Simulation summary

Task: estimate the HSE06 band edges on the r2SCAN+rVV10 line-up result for tetragonal (P4mm) PbTiO3(001) sandwiched between short-circuited Pt(001) electrodes (17 cation planes thick, ending in PbO, fcc Pt strained to fit the film, abrupt single-domain model, with La in place of all the outermost cations at its top interface, polarized toward the top interface) (remark: this method missed its lab check; carriers spilled into the film in r2SCAN+rVV10, so barriers and fields reflect a pinned band edge, not the interface).
Answer: electron Schottky barrier height with polarization pointing away from the interface 1.57 eV, n-type Schottky barrier with polarisation pointing towards the interface 0.05 eV, hole barrier height for polarization directed away from the interface 1.28 eV and hole barrier height for polarization directed toward the interface 2.81 eV

Q: What does RPBE on r2SCAN+rVV10 geometries give for a shorted BaTiO3 FeCAP (P4mm phase, (001) orientation) with RuO2-terminated SrRuO3(001) on both sides (17 cation planes thick, ending in BaO, cubic perovskite SrRuO3 strained to fit the film, abrupt single-domain model, with Ca in place of all the outermost cations at its top interface, polarized away from the top interface) (remark: the same calculation in HSE06 missed its lab check; sensitive to spin; a band edge is near the Fermi level in r2SCAN+rVV10, so carriers may spill into the film)?
A: The electron Schottky barrier height with polarization pointing away from the interface is 0.86 eV, the n-type Schottky barrier with polarisation pointing towards the interface is 0.14 eV, the hole barrier height for polarization directed away from the interface is 1.03 eV and the hole barrier height for polarization directed toward the interface is 1.75 eV.

Q: What does LDA on r2SCAN+rVV10 geometries give for a shorted capacitor of tetragonal (P42/nmc) HfO2 (100) between Mo(110) electrodes (8 cation planes thick, clamped to the polar phase's lattice, pseudocubic indices, fourfold axis in the plane along the polar phase's long axis, bcc Mo strained to fit the film, abrupt single-domain model) (remark: the same calculation in HSE06 missed its lab check)?
A: The ΦBn averaged over both interfaces is 1.11 eV and the mean Schottky barrier for holes at the two interfaces is 3.24 eV.

Task: estimate the HSE06 band edges on the r2SCAN+rVV10 line-up result for a shorted capacitor of polar (Pca21) Hf0.5Zr0.5O2 (001) between W(110) electrodes (8 cation planes thick, ordered alloy, bcc W strained to fit the film, abrupt single-domain model, polarization counted from cubic fluorite, with W in place of all the outermost cations and 1 O added for each outermost cation at its top interface, polarized away from the top interface) (remark: this method missed its lab check; the film became distorted at an interface).
Answer: electron Schottky barrier height with polarization pointing away from the interface 2.72 eV, n-type Schottky barrier with polarisation pointing towards the interface 2.45 eV, hole barrier height for polarization directed away from the interface 3.08 eV and hole barrier height for polarization directed toward the interface 3.36 eV

Q: What does HSE06 band edges on the r2SCAN+rVV10 line-up give for a shorted capacitor of wurtzite AlN (0001) between Nb(110) electrodes (8 cation planes thick, bcc Nb strained to fit the film, abrupt single-domain model) (remark: this method missed its lab check)?
A: The electron Schottky barrier height with polarization pointing away from the interface is 2.28 eV, the n-type Schottky barrier with polarisation pointing towards the interface is 2.84 eV, the hole barrier height for polarization directed away from the interface is 3.41 eV and the hole barrier height for polarization directed toward the interface is 2.85 eV.

Task: estimate the HSE06 band edges on the r2SCAN+rVV10 line-up result for a polar Pca2_1 HfO2(001) slab between the Ti faces of two TiN(111) electrodes shorted together (6 cation planes thick, rock-salt TiN strained to fit the film, abrupt single-domain model, polarization counted from cubic fluorite) (remark: this method missed its lab check; the film is so thin that its interfaces distort its middle).
Answer: electron Schottky barrier height with polarization pointing away from the interface 1.55 eV, n-type Schottky barrier with polarisation pointing towards the interface 1.62 eV, hole barrier height for polarization directed away from the interface 4.57 eV and hole barrier height for polarization directed toward the interface 4.50 eV

Task: estimate the r2SCAN+rVV10 result for a shorted metal-ferroelectric-metal structure of Pca2_1 Hf0.5Zr0.5O2(111) with Ru(0001) as top and bottom electrodes (6 cation planes thick, ordered alloy, hcp Ru strained to fit the film, abrupt single-domain model, polarization counted from cubic fluorite, with La in place of all the outermost cations and 1/2 O removed for each outermost cation at its top interface, polarized away from the top interface) (remark: the same calculation in HSE06 missed its lab check).
Answer: electron Schottky barrier height with polarization pointing away from the interface 2.45 eV, n-type Schottky barrier with polarisation pointing towards the interface 1.97 eV, hole barrier height for polarization directed away from the interface 2.11 eV and hole barrier height for polarization directed toward the interface 2.59 eV

Q: What does HSE06 band edges on the r2SCAN+rVV10 line-up give for a shorted capacitor of polar (Pca21) Hf0.5Zr0.5O2 (111) between Rh(111) electrodes (8 cation planes thick, ordered alloy, fcc Rh strained to fit the film, abrupt single-domain model, polarization counted from cubic fluorite) (remark: this method missed its lab check)?
A: The electron Schottky barrier height with polarization pointing away from the interface is 2.49 eV, the n-type Schottky barrier with polarisation pointing towards the interface is 2.60 eV, the hole barrier height for polarization directed away from the interface is 3.26 eV and the hole barrier height for polarization directed toward the interface is 3.15 eV.